DFT results

compound	space group	method	remark	result
Ga2Al5P4As3	#160	r²SCAN	-	volume 21 A^3/atom
Ta3Fe	#123	SOGGA	-	net magnetization 0.1 μB/atom
Cd2Hg3STe4	#8	r²SCAN	-	average distance from Cd to its 4 nearest neighbors 2.796 Å
Mg3CdZn2O6	P3m1	GGA-PBEsol	doubtful	static dielectric constant ε0 9